Calculated properties

r²SCAN gives YIr3Sn2 in No. 160 a magnetization M of 0.0 μB per atom.
r²SCAN gives HfW3N6 in P63/mcm a magnetization M of 0.0 μB per atom.
r²SCAN gives Ti3NbGaGe7 in No. 44 a magnetization M of 0.0 μB per atom.
rev-vdW-DF2 predicts that La3GeTe2 in P-3m1 has a magnetization M of 0.0 μB per atom.
r²SCAN gives rhombohedral perovskite mercury titanate in No. 161 a magnetization M of 0.0 μB per atom.
r²SCAN gives Ca23ZrW7PoO48 in P-1 a magnetization M of 0.0 μB per atom.
r²SCAN gives BaPdSnS4 in No. 140 a magnetization M of 0.0 μB per atom.
r²SCAN predicts that Lu2Sc4MoN8 in No. 8 has a magnetization M of 0.0 μB per atom.
PBE0 gives ordered Al2PI1.5Br1.5 in No. 82 a magnetization M of 0.0 μB per atom.
r2SCAN+rVV10 gives La5AsSe4 in No. 139 a magnetization M of 0.0 μB per atom.
r²SCAN gives Ag5Cr3O12 in P-3m1 a magnetization M of 0.0 μB per atom.
r²SCAN gives K2Sn2W3O12 in I213 a magnetization M of 0.0 μB per atom.
r²SCAN predicts that Er2Ru2Sn in No. 15 (remark: 4f moments left out) has a magnetization M of 0.0 μB per atom.
r2SCAN+rVV10 gives AcAt3 in No. 176 a magnetization M of 0.0 μB per atom.
r2SCAN+rVV10 predicts that kesterite-type copper cadmium tin sulphide has a magnetization M of 0.0 μB per atom.
HSE06 predicts that ordered Mg0.8Zn0.2O in No. 71 has a magnetization M of 0.0 μB per atom.